crystal & symmetry & case & functional & remark & result & experiment \\
\hline
Ag2 B1 Ga1 O4 & I$\bar{4}$ & - & DFT-r2SCAN & doubtful & hole mass (harmonic mean over directions) 3.095 m_e & - \\
Al2 As4 B1 In1 & R3m & (11$\bar{2}$0) surface plane, 9.8 Å film & PET-OMAD-S (machine-learned potential) & - & surface energy 0.4 J/m2 & - \\
C2 Se1 Sn1 Ti4 & P$\bar{6}$m2 & - & DFT-r2SCAN & - & density of states within about 0.4 eV of the Fermi level 0.418 states/eV per atom & - \\
Sr2ScIr4Ge3 & P-4m2 & Sb substituting for Ge (4-fold site), 1 in 12 & SOGGA & - & density of states within about 0.4 eV of the Fermi level 0.370 states/eV per atom & - \\
fluorite-type AuIn$_2$ & - & Ge substitutional on In (Ge$_{\mathrm{In}}$), 1 in 16 & LDA+SOC & - & density of states within about 0.4 eV of the Fermi level 0.334 states/eV per atom & - \\
SrPt4As6 & C2/c & Te substituting for As (site 1 of 3), 1 in 24 & DFT-r2SCAN & - & calculated widest gap near the Fermi level 0.264 eV; calculated gap between filled and empty levels 0.000 eV & - \\
Hf2V3Fe & P63/mmc & - & DFT-HSE06 & - & calculated band gap 0.0 eV & - \\
Cu3Au-type MnPd$_3$ & - & - & MVS & - & density of states within about 0.2 eV of the Fermi level 0.822 states/eV per atom; spin polarisation near the Fermi level -26.84 %; largest spin moment on one atom 4.147 μB & MnPd3 (tetragonal, I4/mmm): ordered moment 4.1 μB (for Mn, 77 K) \\
As5 Ga7 Sb2 & Cm & Te substitutional on Sb (Te$_{\mathrm{Sb}}$) (site 1 of 2), 1 in 6 & DFT-r2SCAN & - & lattice constant a 7.140 Å; lattice constant b 4.122 Å; lattice constant c 23.61 Å; mean distance from the doped site to its 4 nearest neighbours 2.702 Å; change in volume per atom 0.865 % & - \\
Cu1 Ge1 P1 Se1 & R3m & (11$\bar{2}$0) surface plane, 5.8 Å film & DFT-r2SCAN & - & work function 5.4 eV & - \\
Bi1 Ga1 Sr1 & Pnma & neutral Bi vacancy (V$_{\mathrm{Bi}}$), 24-atom cell & DFT-r2SCAN & - & density of states within about 0.4 eV of the Fermi level 0.244 states/eV per atom & - \\
As3 Pd4 Sr2 & I$\bar{4}$m2 & - & DFT-r2SCAN & - & formation energy -0.9 eV/atom & - \\
Au1 Co2 Hf5 & I4/mcm & neutral Hf antisite on the Co site (Hf$_{\mathrm{Co}}$), 32-atom cell & HSEsol & - & density of states within about 0.4 eV of the Fermi level 0.643 states/eV per atom & - \\
Ta2Ru5Co & P4/mmm & Nb substituting for Ta (next to 4 Co and 8 Ru), 12.5% Nb & DFT-r2SCAN & - & lattice constant a 3.842 Å; lattice constant c 7.630 Å; mean distance from the doped site to its 12 nearest neighbours 2.689 Å; change in volume per atom -0.010 % & - \\
Bi1 In2 La1 Se4 & P2/m & - & PET-OMat-S (machine-learned potential) & - & formation energy -0.9 eV/atom & - \\
Ag1 Hf2 N1 Zr1 & P2/m & - & DFT-r2SCAN & - & lattice constant a 4.404 Å; lattice constant b 4.405 Å; lattice constant c 4.466 Å & - \\